{"formula": "monoclinic HfO2", "sg": "P21/c", "case": "interstitial Ag, net spin 0 μB at charge +1 and 1 μB at charge 0", "xc": "r²SCAN", "remark": "one charge is never the lowest (negative U); from an extrapolated curve; such barriers missed their lab check, and real ones can be far lower", "height of the crossing point above the initial-state minimum in the configuration coordinate diagram, electron capture at q = +1 [eV]": 0.05, "nonradiative electron capture barrier in the Marcus approximation, charge state +1 before capture [eV]": 0.06}